Calculations on an inhibitor layer of pinacolborane (bound by HBpin + H* → BC6H12O2* + H2) on amorphous SiO<sub>2</sub> film surface with an areal OH density of 4.1/nm² (1.45 nm² slab cell, inhibitor loading 0.7 molecules/nm²) with r2SCAN+rVV10 (remark: one patch of a glass that a learned potential made; sensitive to the site; the slab has a lower form; this layer may not form) yield a fractional surface coverage by the molecules' van der Waals spheres of 0.26, a largest opening diameter of 9.6 Å and a mean top-atom height of the adsorbed molecules above the surface of 3.1 Å.

With r2SCAN+rVV10//rev-vdW-DF2, we obtain for the reaction Al(Me-amd)(CH3)2* → Al(CH3)2* + Me-amd* on Ru(0001) (Me-amd: N,N'-dimethylacetamidinate) (remark: this method puts whole depositions too far uphill; a bond is so stretched that an adsorbate may be little more than its pieces) a reaction energy E<sub>rxn</sub>, non-interacting separate adsorbates of 0.21 eV.